r2SCAN+U run on GaTiO3 (space group #11) finished: formation enthalpy = -2.56 eV per atom
PBEsol+DMFT at 600 K with U = 12 eV run on O1-CoO2 (space group #164), u: 12.0, double counting: following, kelvin: 600 finished: magnetic-ion PDOS normalized to the total DOS at the poorer DMFT gap edge (0 when the gap is absent or determined by a wide band) = 0.00 %
a learned potential, on a structure that the potential relaxed and DFT didn't run on FeIr6AlB (space group #129) finished: MLIP-relaxed volume (no DFT relaxation) = 13.31 Å³/atom, E_f (MLIP energy and geometry, not DFT-relaxed) = -0.226 eV per atom, MLP-predicted formation energy with respect to competing phases for a structure relaxed by the MLP only, without DFT = 76 meV per atom
r2SCAN meta-GGA run on Y2ZnGeO6 (space group #33) finished: computed direct gap E_g^dir = 3.12 eV